Computed values

Sn3Se7 in P1 was studied in r2SCAN+rVV10, where its theoretical minimum vertical gap between the valence and conduction bands equals 0.42 eV.
Within HSE, M'-gadolinium orthotantalate is found to have a theoretical minimum vertical gap between the valence and conduction bands of 6.08 eV.
Within HSE, CdGa2SnAs4 in #121 is found to have a theoretical minimum vertical gap between the valence and conduction bands of 0.63 eV.
CaTi2O4-type magnesium aluminium oxide was studied in r²SCAN, where its theoretical minimum vertical gap between the valence and conduction bands equals 6.16 eV.